Relaxed structures from a DFT study of a recoiling Si atom in Si2N2O; sinoite structure, axes c < b < a, bonded to 3 N and 1 O, 200-atom cell at 0 K, towards that neighbour, 3° from pointing at a bonded neighbour, 97° from the c axis, on a line that passes 0.1 Å from the O atom 1.6 Å ahead

They can include metastable forms, forms that only their symmetry keeps from distorting, and reference structures, such as a clean host or a free molecule. Many lattices were held, and may come from another functional. Learned potentials proposed many of the starting structures, and made any amorphous part.

A supercell after a recoil (80 N, 40 O and 80 Si atoms), relaxed in r2SCAN:
200
Lattice="8.8825 -5.4931 9.7056 -13.3237 2.7465 4.8528 0 -10.9861 -9.7056" pbc="T T T"
O -0.143 -9.867 -7.551
Si -1.716 -10.173 -7.28
N -2.082 -10.314 -5.606
N 1.802 -10.31 -5.615
N -2.742 -7.567 -5.598
O -0.138 -12.159 -5.106
O -4.617 -9.5 -5.124
Si -1.71 -11.825 -4.856
Si 1.434 -11.825 -4.862
Si -6.185 -9.137 -4.868
Si -3.053 -9.097 -4.857
Si -1.763 -6.386 -4.799
N -0.187 -7.002 -4.707
N -2.089 -11.69 -3.182
N 1.818 -11.68 -3.19
N -11.524 -8.955 -3.185
N -6.517 -8.978 -3.189
N -2.667 -8.946 -3.178
N 2.357 -8.921 -3.196
N -10.947 -6.201 -3.186
N -7.062 -6.222 -3.19
N -2.165 -6.165 -3.141
O 4.323 -12.576 -2.683
O -0.142 -9.851 -2.7
O -9.019 -9.784 -2.662
O -4.59 -7.125 -2.653
O -0.067 -4.487 -2.622
Si 2.751 -12.921 -2.435
Si -7.464 -10.191 -2.422
Si -1.714 -10.178 -2.438
Si 1.424 -10.176 -2.439
Si -6.153 -7.469 -2.433
Si -11.895 -7.43 -2.439
Si -3.023 -7.441 -2.4
Si -7.407 -4.706 -2.442
Si -1.684 -4.697 -2.406
N 2.382 -13.075 -0.761
N 6.256 -13.082 -0.76
N -7.066 -10.341 -0.756
N -2.051 -10.324 -0.756
N 1.787 -10.329 -0.763
N -6.505 -7.601 -0.757
N 2.388 -7.591 -0.773
N 2.022 -4.854 -0.775
N -7.076 -4.848 -0.757
N -2.63 -2.081 -0.752
N -2.604 -7.577 -0.736
N -10.785 -4.804 -0.741
N -2.045 -4.813 -0.732
O 4.313 -14.942 -0.287
O -0.14 -12.21 -0.296
O 4.309 -9.462 -0.271
O -4.555 -9.439 -0.28
O -0.077 -6.599 -0.295
O -4.571 -3.935 -0.262
Si -11.988 -3.672 -0.25
O -0.114 -1.22 -0.266
O -8.998 -6.752 -0.235
Si 5.881 -14.591 -0.006
Si 1.424 -11.851 -0.016
Si -1.703 -11.845 -0.018
Si -6.125 -9.107 -0.007
Si -2.988 -9.092 0.001
Si 2.743 -9.114 -0.009
Si -7.435 -6.366 -0.006
Si -10.556 -6.344 -0.016
Si -1.664 -6.328 0.002
Si 1.502 -6.326 -0.004
Si -6.142 -3.603 -0.006
Si -3.003 -3.588 0.005
Si -1.684 -0.855 0.004
N 2.381 -14.457 1.661
N 6.223 -14.437 1.673
N -7.077 -11.697 1.672
N -2.045 -11.702 1.664
N 1.774 -11.706 1.663
N 6.764 -11.689 1.652
N -6.477 -8.955 1.671
N 2.377 -8.952 1.662
N -2.633 -8.947 1.674
N -7.068 -6.209 1.668
N -2.02 -6.193 1.678
N 1.823 -6.197 1.67
N -6.51 -3.455 1.67
N 2.459 -3.465 1.661
O -11.404 -3.424 1.682
N -2.655 -3.441 1.683
N -10.916 -0.716 1.65
N -7.13 -0.713 1.653
N -2.092 -0.703 1.67
O 4.28 -12.576 2.14
O -9.001 -4.33 2.146
O -4.56 -12.551 2.178
O -0.126 -9.819 2.189
O -4.552 -7.071 2.166
O 4.314 -7.106 2.172
O -0.108 -4.308 2.184
O -4.626 -1.585 2.265
Si -2.997 -12.926 2.422
Si 2.724 -12.94 2.414
Si 5.847 -12.921 2.421
Si -7.431 -10.181 2.422
Si -1.695 -10.185 2.421
Si 1.44 -10.189 2.423
Si -6.119 -7.439 2.422
Si -2.982 -7.425 2.419
Si 2.746 -7.446 2.426
Si -10.542 -4.712 2.421
Si -7.43 -4.702 2.419
Si -1.688 -4.665 2.43
Si 1.468 -4.672 2.411
Si -11.804 -1.93 2.446
Si -6.211 -1.935 2.444
Si -3.038 -1.927 2.437
Si -7.47 0.808 2.4
N -2.623 -13.094 4.092
N 2.361 -13.104 4.087
N -2.075 -10.341 4.086
N 1.837 -10.344 4.091
N 6.874 -10.349 4.113
N -6.496 -7.59 4.09
N -2.625 -7.578 4.089
N 2.38 -7.596 4.097
N 6.253 -7.592 4.1
N -7.096 -4.857 4.097
N -2.096 -4.823 4.098
N 1.821 -4.837 4.088
N -6.729 -2.099 4.088
N -2.638 -2.076 4.1
N 2.362 -2.086 4.094
N -10.875 0.644 4.091
N -7.186 0.643 4.092
O -0.127 -12.168 4.593
O -4.561 -9.422 4.636
O 4.348 -9.446 4.605
O -0.13 -6.655 4.586
O 4.311 -3.93 4.592
O -4.627 -3.832 4.566
Si 1.448 -11.853 4.844
Si -1.7 -11.846 4.845
Si -2.982 -9.089 4.848
Si 2.774 -9.108 4.848
Si -1.704 -6.336 4.85
Si 1.446 -6.348 4.842
Si -6.213 -3.58 4.843
Si -3.038 -3.58 4.844
Si 2.742 -3.596 4.847
Si -11.861 1.865 4.844
Si -6.139 -9.1 4.855
Si 5.926 -9.11 4.854
Si -7.441 -6.373 4.857
Si -7.711 -0.853 4.853
Si -10.322 -0.844 4.855
N 2.417 -8.96 6.524
N -2.539 -8.919 6.492
N 6.32 -8.928 6.525
N -7.078 -6.224 6.534
N -2.067 -6.19 6.524
N 1.815 -6.204 6.517
N 6.844 -6.191 6.522
N -6.533 -3.462 6.522
N -2.675 -3.449 6.523
N 2.378 -3.448 6.521
N -7.191 -0.733 6.52
O -4.568 -7.089 6.929
O -0.081 -9.87 6.954
O 4.336 -7.097 7.02
O -0.135 -4.339 7.002
O -4.618 -1.582 6.996
Si -1.645 -10.183 7.254
Si -6.115 -7.471 7.278
Si -3.013 -7.442 7.255
Si 2.762 -7.438 7.269
Si 5.91 -7.427 7.276
Si -7.441 -4.714 7.28
Si -1.709 -4.676 7.262
Si 1.435 -4.686 7.263
Si -6.189 -1.939 7.255
Si -3.046 -1.931 7.267
Si -10.578 0.812 7.28
O -4.339 -9.571 8.299
N 2.381 -7.584 8.943
N -2.059 -4.824 8.943
N 1.792 -4.835 8.939
N -6.514 -2.095 8.941
N -2.672 -2.078 8.945
N -2.68 -7.569 8.953
N 6.837 -4.835 8.956
O -0.143 -6.713 9.387
O -4.576 -3.963 9.418
Si 1.423 -6.353 9.675
Si -1.704 -6.35 9.667
Si -6.138 -3.602 9.693
Si -3.015 -3.599 9.689
Si 2.745 -3.608 9.688
Si -7.441 -0.861 9.704
N -2.668 -3.464 11.372
O -0.143 -4.308 11.812
Si -1.695 -4.677 12.109
Si -6.126 -1.933 12.133

A supercell after a recoil (80 N, 40 O and 80 Si atoms), relaxed in r2SCAN:
200
Lattice="8.8825 -5.4931 9.7056 -13.3237 2.7465 4.8528 0 -10.9861 -9.7056" pbc="T T T"
O -0.101 -9.841 -7.464
Si -1.684 -10.172 -7.274
N 1.919 -10.352 -5.594
N -2.076 -10.311 -5.607
N -2.673 -7.573 -5.601
O -0.13 -12.135 -5.117
O -4.595 -9.48 -5.133
O -0.179 -6.627 -5.134
Si 1.445 -11.857 -4.856
Si -1.706 -11.82 -4.861
Si -6.165 -9.131 -4.86
Si -3.033 -9.093 -4.858
Si -1.746 -6.323 -4.862
N -2.085 -11.681 -3.189
N 1.806 -11.726 -3.177
N -6.477 -8.962 -3.178
N -11.505 -8.937 -3.178
N -2.643 -8.937 -3.184
N -10.948 -6.181 -3.218
N -7.104 -6.232 -3.17
N -2.04 -6.174 -3.179
N 2.427 -9.047 -3.115
O 4.328 -12.572 -2.681
O -0.126 -9.859 -2.727
O -4.538 -7.061 -2.746
O -9.002 -9.76 -2.644
O -0.059 -4.351 -2.594
Si 2.765 -12.947 -2.424
Si -7.443 -10.165 -2.414
Si -1.696 -10.175 -2.445
Si 1.42 -10.229 -2.399
Si -11.839 -7.414 -2.407
Si -6.092 -7.439 -2.445
Si -2.979 -7.412 -2.438
Si -7.484 -4.716 -2.419
Si -1.653 -4.665 -2.422
N -11.131 -4.659 -0.932
N 6.24 -13.072 -0.753
N -2.002 -10.314 -0.761
N -6.332 -7.585 -0.756
N -2.597 -7.562 -0.763
N 2.371 -7.608 -0.779
N -2.072 -4.806 -0.761
N 2.039 -4.84 -0.771
N -2.648 -2.071 -0.755
N 2.393 -13.095 -0.75
N 1.76 -10.36 -0.724
N -7.042 -10.317 -0.749
N -7.114 -4.9 -0.738
O -9.911 -5.163 -0.353
O 4.328 -14.963 -0.277
O -0.138 -12.253 -0.269
O -4.503 -9.497 -0.261
O 4.297 -9.477 -0.293
O -0.076 -6.565 -0.323
O -4.597 -3.941 -0.263
O -0.109 -1.227 -0.258
Si 5.893 -14.592 -0.008
Si 1.426 -11.883 0.01
Si -1.695 -11.841 -0.016
Si -6.062 -9.112 -0.001
Si -2.948 -9.085 -0.015
Si 2.731 -9.117 -0.016
O -8.779 -7.241 0.046
Si -7.337 -6.446 0.041
Si -1.657 -6.307 -0.022
Si 1.511 -6.322 -0.026
Si -6.176 -3.628 0
Si -3.026 -3.586 -0.01
Si -11.963 -3.479 -0.012
Si -1.679 -0.857 -0.003
Si -10.29 -6.673 0.178
N -11.482 -3.454 1.637
N 2.413 -14.462 1.674
N 6.262 -14.433 1.668
N -7.071 -11.684 1.673
N -2.054 -11.684 1.662
N 1.793 -11.724 1.681
N 6.834 -11.695 1.672
N 2.392 -8.963 1.667
N -6.451 -8.946 1.676
N -2.586 -8.922 1.655
N -6.971 -6.181 1.694
N -2.002 -6.167 1.656
N 1.802 -6.198 1.662
N 2.475 -3.458 1.662
N -6.522 -3.443 1.675
N -2.657 -3.427 1.665
N -10.906 -0.681 1.655
N -7.138 -0.706 1.658
N -2.072 -0.693 1.667
O -4.567 -12.562 2.154
O 4.315 -12.569 2.165
O -0.107 -9.832 2.17
O -4.52 -7.08 2.16
O 4.287 -7.066 2.187
O -8.995 -4.391 2.188
O -0.099 -4.276 2.192
O -4.624 -1.575 2.254
Si -3.003 -12.915 2.414
Si 2.753 -12.944 2.429
Si 5.882 -12.923 2.42
Si -7.424 -10.167 2.42
Si -1.677 -10.173 2.411
Si 1.455 -10.2 2.423
Si -6.079 -7.436 2.444
Si -2.948 -7.404 2.391
Si 2.723 -7.445 2.425
Si -10.567 -4.733 2.389
Si -7.423 -4.699 2.431
Si 1.476 -4.668 2.404
Si -1.679 -4.64 2.415
Si -11.791 -1.933 2.438
Si -6.212 -1.928 2.443
Si -3.035 -1.913 2.425
Si -7.462 0.817 2.41
N -2.644 -13.08 4.086
N 2.382 -13.097 4.102
N 1.816 -10.353 4.099
N -2.059 -10.315 4.082
N 6.781 -10.313 4.083
N -6.487 -7.577 4.108
N -2.623 -7.551 4.065
N 2.342 -7.603 4.096
N 6.233 -7.568 4.095
N -7.092 -4.844 4.111
N -2.1 -4.802 4.081
N 1.835 -4.845 4.083
N -6.721 -2.084 4.093
N -2.633 -2.064 4.088
N 2.365 -2.108 4.093
N -10.86 0.667 4.098
N -7.171 0.655 4.101
O -4.578 -9.439 4.528
O -0.133 -12.195 4.565
O 4.302 -9.406 4.63
O -0.143 -6.636 4.583
O 4.33 -3.92 4.584
O -4.627 -3.817 4.573
Si 1.436 -11.864 4.85
Si -1.702 -11.842 4.821
Si -6.137 -9.096 4.847
Si -3.019 -9.06 4.788
Si -7.464 -6.358 4.843
Si -1.713 -6.309 4.835
Si 1.435 -6.344 4.842
Si -6.215 -3.567 4.849
Si -3.038 -3.563 4.836
Si 2.758 -3.611 4.845
Si -11.857 1.876 4.849
Si 2.723 -9.106 4.864
Si 5.875 -9.074 4.855
Si -10.316 -0.834 4.851
Si -7.707 -0.838 4.859
N 2.356 -8.976 6.539
N -2.688 -8.876 6.455
N 6.298 -8.927 6.517
N -7.135 -6.203 6.524
N -2.081 -6.157 6.509
N 1.798 -6.213 6.52
N 6.815 -6.184 6.518
N 2.407 -3.473 6.524
N -6.542 -3.447 6.526
N -2.666 -3.426 6.513
N -7.184 -0.711 6.525
O -0.155 -9.806 6.978
O 4.304 -7.134 7.015
O -4.613 -7.031 6.989
O -0.122 -4.325 6.996
O -4.618 -1.573 6.978
Si -1.747 -10.116 7.15
Si -3.046 -7.373 7.249
Si 2.728 -7.459 7.275
Si -6.169 -7.419 7.265
Si 5.885 -7.425 7.273
Si -7.471 -4.684 7.278
Si 1.443 -4.694 7.267
Si -1.699 -4.644 7.257
Si -6.188 -1.924 7.255
Si -3.049 -1.913 7.262
Si -10.561 0.817 7.282
N 2.343 -7.608 8.946
N -2.736 -7.458 8.944
N -2.04 -4.769 8.937
N 1.803 -4.848 8.943
N -6.5 -2.076 8.942
N -2.688 -2.05 8.941
N 6.853 -4.829 8.952
O -0.159 -6.69 9.38
O -4.58 -3.95 9.434
Si 1.408 -6.359 9.682
Si -1.711 -6.291 9.672
Si -6.146 -3.589 9.692
Si -3.019 -3.572 9.69
Si 2.761 -3.626 9.699
Si -7.426 -0.84 9.703
N -2.654 -3.442 11.368
O -0.128 -4.278 11.82
Si -1.684 -4.655 12.114
Si -6.131 -1.931 12.126
